Calculated properties

(SiO2)0.56(TiO2)0.275(La2O3)0.099(ZrO2)0.066 glass / r2SCAN+rVV10 (remark: a learned potential made the glass) / harmonic heat capacity (100 K): 0.219 J/(g K) / harmonic heat capacity (150 K): 0.334 J/(g K) / harmonic heat capacity (200 K): 0.426 J/(g K) / harmonic heat capacity (250 K): 0.499 J/(g K) / harmonic heat capacity (300 K): 0.558 J/(g K) / harmonic heat capacity (400 K): 0.641 J/(g K)
(SiO2)0.754(Al2O3)0.093(CaO)0.153 glass / r2SCAN+rVV10 (remark: a learned potential made the glass) / harmonic heat capacity (500 K): 0.956 J/(g K) / harmonic heat capacity (600 K): 1.01 J/(g K)
C57H43 glass (mass density 1.825 g cm⁻³) / r2SCAN+rVV10 (remark: a learned potential made the glass) / harmonic heat capacity (500 K): 1.71 J/(g K) / harmonic heat capacity (600 K): 1.97 J/(g K)
SiO2–P2O5 glass (88.3 mol% SiO2, 11.7 mol% P2O5) / r2SCAN+rVV10 (remark: a learned potential made the glass) / harmonic heat capacity (500 K): 0.964 J/(g K) / harmonic heat capacity (600 K): 1.03 J/(g K)
glassy Fe85Co5B10 (at.%) / r²SCAN (remark: a learned potential made the glass) / harmonic heat capacity (500 K): 0.465 J/(g K) / harmonic heat capacity (600 K): 0.472 J/(g K)
glassy Cu59Zr41 (at.%) / r²SCAN (remark: a learned potential made the glass) / harmonic heat capacity (100 K): 0.230 J/(g K) / harmonic heat capacity (150 K): 0.279 J/(g K) / harmonic heat capacity (200 K): 0.300 J/(g K) / harmonic heat capacity (250 K): 0.311 J/(g K) / harmonic heat capacity (300 K): 0.318 J/(g K) / harmonic heat capacity (400 K): 0.324 J/(g K)
Ge50S30Sb20 glass / r2SCAN+rVV10 (remark: a learned potential made the glass) / harmonic heat capacity (100 K): 0.223 J/(g K) / harmonic heat capacity (150 K): 0.277 J/(g K) / harmonic heat capacity (200 K): 0.305 J/(g K) / harmonic heat capacity (250 K): 0.321 J/(g K) / harmonic heat capacity (300 K): 0.331 J/(g K) / harmonic heat capacity (400 K): 0.341 J/(g K)
(Ta2O5)0.433(GeO2)0.373(ZnO)0.134(Al2O3)0.06 glass / r2SCAN+rVV10 (remark: a learned potential made the glass) / harmonic heat capacity (500 K): 0.414 J/(g K) / harmonic heat capacity (600 K): 0.430 J/(g K)
(Ta2O5)0.399(TiO2)0.601 glass / r2SCAN+rVV10 (remark: a learned potential made the glass) / harmonic heat capacity (500 K): 0.448 J/(g K) / harmonic heat capacity (600 K): 0.464 J/(g K)
(In2O3)0.449(HfO2)0.435(SnO2)0.116 glass / r2SCAN+rVV10 (remark: a learned potential made the glass) / harmonic heat capacity (500 K): 0.377 J/(g K) / harmonic heat capacity (600 K): 0.388 J/(g K)
amorphous Si63Ge25Zr12 oxide / r2SCAN+rVV10 (remark: a learned potential made the glass; the cells have voids) / harmonic heat capacity (500 K): 0.770 J/(g K) / harmonic heat capacity (600 K): 0.814 J/(g K)
amorphous Hf58Ti21Si11Y10 oxide / r2SCAN+rVV10 (remark: a learned potential made the glass) / harmonic heat capacity (500 K): 0.412 J/(g K) / harmonic heat capacity (600 K): 0.427 J/(g K)
HfO2–TiO2–SiO2 glass (53 mol% HfO2, 25 mol% TiO2, 22 mol% SiO2) / r2SCAN+rVV10 (remark: a learned potential made the glass) / harmonic heat capacity (100 K): 0.144 J/(g K) / harmonic heat capacity (150 K): 0.221 J/(g K) / harmonic heat capacity (200 K): 0.282 J/(g K) / harmonic heat capacity (250 K): 0.330 J/(g K) / harmonic heat capacity (300 K): 0.367 J/(g K) / harmonic heat capacity (400 K): 0.416 J/(g K)
amorphous Si88H12 at 2.099 g/cm³ / r2SCAN+rVV10 (remark: a learned potential made the glass) / harmonic heat capacity (100 K): 0.305 J/(g K) / harmonic heat capacity (150 K): 0.478 J/(g K) / harmonic heat capacity (200 K): 0.609 J/(g K) / harmonic heat capacity (250 K): 0.700 J/(g K) / harmonic heat capacity (300 K): 0.764 J/(g K) / harmonic heat capacity (400 K): 0.841 J/(g K)
(B2O3)0.444(Al2O3)0.143(MgO)0.286(SiO2)0.127 glass / r2SCAN+rVV10 (remark: a learned potential made the glass) / harmonic heat capacity (100 K): 0.298 J/(g K) / harmonic heat capacity (150 K): 0.470 J/(g K) / harmonic heat capacity (200 K): 0.619 J/(g K) / harmonic heat capacity (250 K): 0.747 J/(g K) / harmonic heat capacity (300 K): 0.854 J/(g K) / harmonic heat capacity (400 K): 1.02 J/(g K)
(SiO2)0.65(SrO)0.35 glass / r2SCAN+rVV10 (remark: a learned potential made the glass) / harmonic heat capacity (100 K): 0.252 J/(g K) / harmonic heat capacity (150 K): 0.364 J/(g K) / harmonic heat capacity (200 K): 0.452 J/(g K) / harmonic heat capacity (250 K): 0.522 J/(g K) / harmonic heat capacity (300 K): 0.580 J/(g K) / harmonic heat capacity (400 K): 0.666 J/(g K)
amorphous B42Si30N19O9 at 2.638 g/cm³ / r2SCAN+rVV10 (remark: a learned potential made the glass) / harmonic heat capacity (100 K): 0.226 J/(g K) / harmonic heat capacity (150 K): 0.411 J/(g K) / harmonic heat capacity (200 K): 0.580 J/(g K) / harmonic heat capacity (250 K): 0.724 J/(g K) / harmonic heat capacity (300 K): 0.844 J/(g K) / harmonic heat capacity (400 K): 1.02 J/(g K)
B44C56 glass (at.%, mass density 2.501 g cm⁻³) / r2SCAN+rVV10 (remark: a learned potential made the glass) / harmonic heat capacity (500 K): 1.47 J/(g K) / harmonic heat capacity (600 K): 1.63 J/(g K)
SiO2–Y2O3 glass (94.2 mol% SiO2, 5.8 mol% Y2O3) / r2SCAN+rVV10 (remark: a learned potential made the glass; the cells have voids) / harmonic heat capacity (500 K): 0.885 J/(g K) / harmonic heat capacity (600 K): 0.941 J/(g K)
(Ta2O5)0.587(Nb2O5)0.248(SiO2)0.165 glass / r2SCAN+rVV10 (remark: a learned potential made the glass) / harmonic heat capacity (500 K): 0.411 J/(g K) / harmonic heat capacity (600 K): 0.427 J/(g K)
(La2O3)0.368(HfO2)0.529(Bi2O3)0.103 glass / r2SCAN+rVV10 (remark: a learned potential made the glass) / harmonic heat capacity (500 K): 0.326 J/(g K) / harmonic heat capacity (600 K): 0.333 J/(g K)
ZnO–Ga2O3–WO3 glass (83 mol% ZnO, 6.4 mol% Ga2O3, 10.6 mol% WO3) / r2SCAN+rVV10 (remark: a learned potential made the glass) / harmonic heat capacity (500 K): 0.521 J/(g K) / harmonic heat capacity (600 K): 0.537 J/(g K)
In2O3–Ga2O3–SiO2 glass (83 mol% In2O3, 5.7 mol% Ga2O3, 11.3 mol% SiO2) / r2SCAN+rVV10 (remark: a learned potential made the glass) / harmonic heat capacity (500 K): 0.433 J/(g K) / harmonic heat capacity (600 K): 0.446 J/(g K)
amorphous Ge25Se60Te15 / r2SCAN+rVV10 (remark: a learned potential made the glass) / harmonic heat capacity (100 K): 0.205 J/(g K) / harmonic heat capacity (150 K): 0.243 J/(g K) / harmonic heat capacity (200 K): 0.263 J/(g K) / harmonic heat capacity (250 K): 0.273 J/(g K) / harmonic heat capacity (300 K): 0.279 J/(g K) / harmonic heat capacity (400 K): 0.286 J/(g K)
SnO2–In2O3–ZnO glass (73.9 mol% SnO2, 13.6 mol% In2O3, 12.5 mol% ZnO) / r2SCAN+rVV10 (remark: a learned potential made the glass) / harmonic heat capacity (100 K): 0.162 J/(g K) / harmonic heat capacity (150 K): 0.239 J/(g K) / harmonic heat capacity (200 K): 0.300 J/(g K) / harmonic heat capacity (250 K): 0.345 J/(g K) / harmonic heat capacity (300 K): 0.377 J/(g K) / harmonic heat capacity (400 K): 0.419 J/(g K)
Al2O3–SrO–ZrO2 glass (69.5 mol% Al2O3, 22 mol% SrO, 8.5 mol% ZrO2) / r2SCAN+rVV10 (remark: a learned potential made the glass) / harmonic heat capacity (500 K): 0.846 J/(g K) / harmonic heat capacity (600 K): 0.887 J/(g K)
amorphous Sb20Te66Se14 / r2SCAN+rVV10 (remark: a learned potential made the glass) / harmonic heat capacity (500 K): 0.207 J/(g K) / harmonic heat capacity (600 K): 0.207 J/(g K)
Al2O3–La2O3–SrO glass (70.9 mol% Al2O3, 10.9 mol% La2O3, 18.2 mol% SrO) / r2SCAN+rVV10 (remark: a learned potential made the glass) / harmonic heat capacity (100 K): 0.214 J/(g K) / harmonic heat capacity (150 K): 0.340 J/(g K) / harmonic heat capacity (200 K): 0.445 J/(g K) / harmonic heat capacity (250 K): 0.531 J/(g K) / harmonic heat capacity (300 K): 0.597 J/(g K) / harmonic heat capacity (400 K): 0.689 J/(g K)
glassy Mo50Ni50 / r²SCAN (remark: a learned potential made the glass; some cells are partly ordered) / harmonic heat capacity (500 K): 0.315 J/(g K) / harmonic heat capacity (600 K): 0.317 J/(g K)
glassy Co83P17 (at.%) / r²SCAN (remark: a learned potential made the glass) / harmonic heat capacity (500 K): 0.444 J/(g K) / harmonic heat capacity (600 K): 0.449 J/(g K)
Al0.62Si0.21B0.17O0.69N0.61 glass / r2SCAN+rVV10 (remark: a learned potential made the glass) / harmonic heat capacity (500 K): 1.03 J/(g K) / harmonic heat capacity (600 K): 1.10 J/(g K)
amorphous Ge40Te45Se15 / r2SCAN+rVV10 (remark: a learned potential made the glass) / harmonic heat capacity (100 K): 0.194 J/(g K) / harmonic heat capacity (150 K): 0.222 J/(g K) / harmonic heat capacity (200 K): 0.235 J/(g K) / harmonic heat capacity (250 K): 0.241 J/(g K) / harmonic heat capacity (300 K): 0.245 J/(g K) / harmonic heat capacity (400 K): 0.249 J/(g K)